We ran GLLB-SC on CaSnSr (Pnma) and found that its theoretical band gap in GLLB-SC is 0.99 eV.